KAs (Cmcm) by PBEsol → density of states N(E) averaged over approximately EF ± 0.2 eV 0.317 states/eV per atom
Ba2Ca3Ge (R-3m) by r2SCAN (remark: doubtful: the average over energy may be far from the value at the Fermi level itself, and can even change the other way) → density of states N(E) averaged over approximately EF ± 0.2 eV 0.842 states/eV per atom
ZrV3In2C2 (P3m1) by MS2 → density of states N(E) averaged over approximately EF ± 0.2 eV 0.650 states/eV per atom
Nb₂S (P4/nmm) by HSE06+D3(BJ) → density of states N(E) averaged over approximately EF ± 0.2 eV 0.439 states/eV per atom
AlRh₂W (P4/mmm) by WC+SOC → density of states N(E) averaged over approximately EF ± 0.2 eV 0.315 states/eV per atom, average band velocity magnitude at EF 5.823 10⁵ m/s
CaF2-type CoSi₂ by HLE17 → density of states N(E) averaged over approximately EF ± 0.2 eV 0.338 states/eV per atom, average band velocity magnitude at EF 7.817 10⁵ m/s
ordered Hf₀.₅Ti₀.₅SeTe (Pm), biaxial ε∥ = +1%, (100) plane by HSE06+D3(BJ) → density of states N(E) averaged over approximately EF ± 0.2 eV 0.168 states/eV per atom, strain energy 1.914 meV per atom, direction-averaged in-plane stress σip (positive for tension) 1.157 GPa
L12 CdPt₃, fixed Pt₃In cell by HISS+SOC (remark: doubtful) → density of states N(E) averaged over approximately EF ± 0.2 eV 0.658 states/eV per atom, average band velocity magnitude at EF 4.766 10⁵ m/s
Cu₃Ni₂ (R3̄m) by rev-vdW-DF2 → density of states N(E) averaged over approximately EF ± 0.2 eV 0.660 states/eV per atom, spin polarization ratio near the Fermi energy -11.71 %, maximum atom-resolved spin moment 0.148 μB
GaCuGe₂O₆ (R3), fixed CuGaSn₂O₆ cell by r2SCAN → density of states N(E) averaged over approximately EF ± 0.2 eV 0.718 states/eV per atom
MoRuCN (Amm2) by r2SCAN (remark: doubtful: the average over energy may be far from the value at the Fermi level itself, and can even change the other way) → density of states N(E) averaged over approximately EF ± 0.2 eV 0.442 states/eV per atom
TiPt6Pd (P4/mmm), at 10 GPa by r2SCAN+SOC → density of states N(E) averaged over approximately EF ± 0.2 eV 0.856 states/eV per atom
SnHf₂ (Cmmm) by r2SCAN+rVV10 → density of states N(E) averaged over approximately EF ± 0.2 eV 0.598 states/eV per atom
VZr₂Ti (F4̄3m), fixed TiNb₂V cell by AM05 → density of states N(E) averaged over approximately EF ± 0.2 eV 1.696 states/eV per atom, average band velocity magnitude at EF 3.399 10⁵ m/s
CuCo₂Ta₃ (P3̄m1) by MS1 → density of states N(E) averaged over approximately EF ± 0.2 eV 0.764 states/eV per atom
AlPdO₂ (R3̄m) by PBEsol → density of states N(E) averaged over approximately EF ± 0.2 eV 0.122 states/eV per atom, GH 99.71 GPa, VRH-averaged elastic modulus E 257.3 GPa, C11 341.9 GPa, C12 109.0 GPa, C13 85.72 GPa
Sn₂InPtBa (Imm2) by rev-vdW-DF2 → density of states N(E) averaged over approximately EF ± 0.2 eV 0.426 states/eV per atom, GH 22.47 GPa, VRH-averaged elastic modulus E 59.50 GPa, ν (Hill average) 0.324, polycrystalline longitudinal sound velocity 3.275 km s⁻¹, aggregate shear-wave velocity VS 1.671 km s⁻¹
Zn₃Cu₂Y (P6/mmm) by HSE06 → density of states N(E) averaged over approximately EF ± 0.2 eV 0.370 states/eV per atom
ZnCa₃ (Pm3̄m) by r2SCAN → density of states N(E) averaged over approximately EF ± 0.2 eV 1.107 states/eV per atom
ZnNi₂Sc₃ (P4/mmm), biaxial ε∥ = +2.4%, (100) plane by BLYP → density of states N(E) averaged over approximately EF ± 0.2 eV 0.783 states/eV per atom, strain energy 9.128 meV per atom, direction-averaged in-plane stress σip (positive for tension) 3.306 GPa
Al₃Pt₂ (I4/mmm) by LDA → density of states N(E) averaged over approximately EF ± 0.2 eV 0.254 states/eV per atom
HfTe (P6̄m2), external pressure of 4 GPa by r2SCAN → density of states N(E) averaged over approximately EF ± 0.2 eV 0.105 states/eV per atom
In₅Ge (Cmmm), fixed In₅Sn cell by LDA → density of states N(E) averaged over approximately EF ± 0.2 eV 0.495 states/eV per atom
Cr3Si-type SnMo₃, biaxial ε∥ = -2%, (001) plane by r2SCAN+D3(BJ) → density of states N(E) averaged over approximately EF ± 0.2 eV 0.547 states/eV per atom, strain energy 21.23 meV per atom, direction-averaged in-plane stress σip (positive for tension) -10.82 GPa